step in which adsorbed MoI4 and adsorbed SiH3 react to give adsorbed MoI3 and adsorbed SiH3I on Si-terminated tetragonal MoSi2(112) by RPBE//rev-vdW-DF2 (remark: this method puts whole depositions too far uphill) -> ΔEr (each adsorbed species calculated separately) -0.83 eV
bare Mo(110) surface, Si atom (in Cl3Si; bonded to 3 Cl, and to 2 Mo of the surface) of the adsorbed product of the step SiCl4 → SiCl3* + Cl*, adsorption density 0.89 nm⁻² by PBEsol ΔSCF on r2SCAN+rVV10 geometries (remark: not checked against measurements; the product may have lower forms) -> silicon 2p3/2 core-electron binding energy shift (ΔCEBE) from Si bonded to 4 Cl in gaseous SiCl4, after addition of the work function of the surface without adsorbate -4.08 eV
single Mo adatom on Cu(100) with 0.25 ML Si substituted into the top layer by transition-state theory on RPBE with r2SCAN+rVV10's prefactor (remark: not checked against measurements; the adatom is metastable, as it's lower once it enters or rearranges the surface; functionals disagree on its spin; the added element's arrangement is assumed; the prefactor is assumed, and may be tenfold off; only a scale, as the barrier is under 3 kT) -> exchange rate per path with a surface atom at 25 °C 6.6e+11 s⁻¹, exchange rate per path with a surface atom at 100 °C 9.4e+11 s⁻¹, exchange rate per path with a surface atom at 250 °C 1.4e+12 s⁻¹, exchange rate per path with a surface atom at 400 °C 1.8e+12 s⁻¹
fcc Al(111) under a thin melt-quenched SiOCH layer, layer of 52 atoms per nm², mean of 2 samples, 111 Å² surface cell by r2SCAN (remark: a learned potential made the layer) -> average Al–C bond length between deposited atoms and the substrate 2.00 angstrom, average Al–H bond length between deposited atoms and the substrate 1.74 angstrom, average Al–O bond length between deposited atoms and the substrate 1.83 angstrom, average Al–Si bond length between deposited atoms and the substrate 2.63 angstrom
V_O with added F near the a-SiO2/a-InGaZnO4 interface, d_int = 3.3 Å (in a-InGaZnO4, from interface #1) by HISS (remark: one site in one model; includes a wider rearrangement of the stack; a lower structure may be missing; not checked against measurements) -> DFT reaction energy of passivation against F2 molecules, EF at mid-gap in amorphous InGaZnO4 (negative values exothermic) -2.80 eV, passivation reaction energy at the midgap Fermi level of amorphous InGaZnO4, HF consumed and 1/2 H2 formed (negative if exothermic) 0.24 eV
F on O's site in a stack of amorphous Ta2O5 between TiN(001) electrodes, 2.0 Å from the electrode's outer plane at interface 1, at a site bonded to 2 Ta + 1 Ti, 8.6×10¹³ per cm² by r2SCAN (remark: one site in one model; includes another atom's leaving its site; includes a wider rearrangement of the stack; another form of the defect shifts it differently; the oxide holds a little charge at the Fermi level; only its sign was checked against measurements) -> ΔΦB,n (> 0 when the effective work function increases) 0.20 eV
4H-SiC (P6_3mc), interstitial B atom, polytype 4H, defect charge +1, defect conc. 1E20/cm3, excl. free-carrier scattering by PBEsol (partly with r2SCAN force constants) + T-matrix and Boltzmann transport (remark: the same calculation in r2SCAN missed its lab check on dopants that give free carriers; the defect's scattering is probably a little low; from a small supercell, whose images affect the defect strongly) -> 300 K lattice thermal conductivity k⊥c 278 W/(m·K), κL ∥ c at room temperature 247 W/(m·K)
monoclinic ZrO2 (P21/c), Re on Zr's site, net spin 1 μB at charge -2 and 0 μB at charge -3 by r2SCAN (remark: one charge is never the lowest (negative U); the spin is unsure; a lower electronic state was found; one vibration describes it poorly; such barriers missed their lab check, and real ones can be far lower) -> electron capture barrier Eb (classical, CCD, initial charge state q = -2) 0.25 eV, Marcus barrier height for electron trapping at the defect with charge -2 0.10 eV
antipolar orthorhombic (Pbca) ZrO2 with Ce on 18.8% of the cation sites, stress-free, one quasi-random Zr26Ce6O64 cell by r2SCAN+rVV10 -> volume per cation site 35.11 Å3
a vacancy of W beside an adatom of H in free-standing monolayer 2H-WSe2 by r2SCAN+rVV10 (remark: not checked against measurements) -> association energy (energy cost of separating the pair) for neutral pair from neutral constituents 2.22 eV
vacancy left by removing one Zr atom from the Si/Zr-terminated (211) surface of CuAl2-type Zr2Si, most stable bulk-truncated termination by PBEsol (remark: not checked against measurements; its lowest form is Si vacancy plus Si on Zr's site; this ideal face wouldn't be stable in equilibrium) -> 300 °C effective formation energy referred to the bulk crystal at stoichiometry 0.34 eV
hexagonal La2O3 (P-3m1), Zr migration by the interstitial mechanism, path: the lowest for long-range travel within one plane, charge +4 by PBEsol (remark: not checked against measurements) -> activation energy for migration 1.23 eV, activation volume for migration (positive when the barrier increases with pressure) 6.3 Å3, rate of change of the diffusion barrier with equibiaxial tensile strain in the (001) plane -31 meV/%, lower limit over orientations of the slope of hopping barrier versus tensile strain, uniaxial loading along [100] -45 meV/%, max. dE_m/dε over orientations (uniaxial stress ∥ [100], tensile ε > 0) 18 meV/%
conversion of surface-bound cyclo[CH(O)CHCHCHCHCH] to cyclo[CCHCH(O)CHCHCH] by O adatoms, with OH* as co-product, on Rh(211) by rev-vdW-DF2 (remark: not checked against measurements) -> ΔEr (each adsorbed species calculated separately) 0.22 eV
surface step Mo(CO)(ads) → Mo(ads) + CO(ads) on Mo3Si(110) with Si termination by r2SCAN+rVV10//rev-vdW-DF2 (remark: the same calculation in rev-vdW-DF2 missed its lab check; an earlier saddle may be higher) -> activation energy from the adsorbed reactant 0.35 eV
MoC (P-6m2), Ru migration by the vacancy mechanism, on Mo's site, paired with a vacancy of Mo by PBEsol on r2SCAN geometries (remark: the same calculation in r2SCAN missed its lab check) -> activation energy of diffusion at a fixed vacancy concentration 3.22 eV
amorphous multicomponent oxide with In, Ga and Zn cations in a mole ratio of 3:1:1, O atom (bonded to 3 In and 1 Zn; 3.00 Å from the defect) at interstitial H (charge -1; as H on metal; nearest metals Zn at 1.7 Å, In at 1.9 Å, Zn at 2.5 Å, Ga at 3.0 Å and In at 3.1 Å) by r2SCAN (remark: such values missed their lab check; a learned potential made the glass; usually not the lowest form at this charge) -> ¹⁷O quadrupolar coupling constant C_Q -1.88 MHz, EFG asymmetry parameter η 0.55
IrAl (Pm-3m), free-standing 0.43 nm thick (111) film, conduction along [1-21] at 300 K, 5 layers of atoms, each face ending in aluminum by RPBE on rescaled r2SCAN geometries (remark: not checked against measurements) -> ballistic electrical conductance per unit width with a rigid -0.2 eV shift of the Fermi level 5.02 G₀/nm, ballistic electrical conductance per unit width with a rigid -0.1 eV shift of the Fermi level 4.75 G₀/nm, ballistic electrical conductance per unit width with a rigid +0.1 eV shift of the Fermi level 3.13 G₀/nm, ballistic electrical conductance per unit width with a rigid +0.2 eV shift of the Fermi level 2.97 G₀/nm
Bi solute at the Σ5(210)[001] STGB in fcc Al, X_Al substitutional at the GB, distance to GB plane 2.0 Å, one X atom per 0.89 nm² by r2SCAN (remark: this method missed its lab check) -> impurity segregation energy with respect to the substitutional position in bulk Al (negative = attractive) -1.04 eV
the reaction Al(C2H5)3* + ScCp2Cl* → Al(C2H5)3Cl* + ScCp2* on Al/Sc-terminated Al3Sc(111) by r2SCAN+rVV10//rev-vdW-DF2 (remark: the same calculation in rev-vdW-DF2 missed its lab check) -> activation barrier with respect to the separately adsorbed reactants 0.87 eV
pristine Ru(0001), (1-ethyl-1,4-cyclohexadiene)(ethylbenzene)ruthenium adsorbed on a full inhibitor layer of aniline (bound by aniline → C6H6N* + ½ H2; 1.9 per nm²), surface cell area 1.57 nm² by transition-state theory on r2SCAN+rVV10 (remark: not checked against measurements; with estimated vibrations) -> activation energy for molecular desorption from the Arrhenius equation at 250 °C 1.04 eV, log10 of the frequency factor for molecular desorption in s⁻¹ at 250 °C 19.1, log10 of the rate constant for non-dissociative desorption in s⁻¹ at 150 °C 6.7, log10 of the rate constant for non-dissociative desorption in s⁻¹ at 250 °C 9.1, log10 of the rate constant for non-dissociative desorption in s⁻¹ at 350 °C 10.7
gaseous S(OMe)2, name: dimethoxosulfur by PBE0-D3(BJ)//ωB97X-D3(BJ) (remark: not checked against measurements) -> vertical ionization potential 8.61 eV, IP_ad 8.03 eV, adiabatic electron affinity 0.20 eV, vertical electron detachment energy of the anion 2.45 eV
w-AlN:Gd with Gd at 33.3% of cation sites, 0 GPa, Al32Gd16N48 quasirandom supercell, single configuration by PBEsol -> static relative permittivity εr normal to c at constant strain 11.36, static dielectric constant parallel to c at constant strain, ε∥^S 14.49
Mo-substituted orthorhombic Pca2_1 HfO2 (Mo on 12.5% of cation sites) compensated by vacancies on 6.25% of cation sites, fully relaxed, one Hf26Mo4O64 special quasirandom structure (SQS), single-domain, x_1 along the long axis and x_3 along P, with P referenced to fluorite by LDA (remark: not checked against measurements; uncertain, as one strain is very soft; functionals disagree widely) -> piezoelectric strain constant d33 -2.3 pm/V
HfZrO4 (Pc), pair made of an interstitial H atom and a native O interstitial, polar orthorhombic phase, Hf and Zr in alternate (001) planes, charge 0, spin 1/2, about C1 symmetry, nucleus: Hf with 7 O at 2.02 to 2.25 Å, 2.08 Å from the atom with the most spin by HSE06 (remark: this charge is never the stable one; the isotropic part lacks core polarization) -> ¹⁷⁷Hf A-tensor eigenvalue of smallest magnitude -22.1 MHz, ¹⁷⁷Hf A-tensor eigenvalue of intermediate magnitude -23.2 MHz, ¹⁷⁷Hf HFC principal value Aii (greatest in magnitude) -24.3 MHz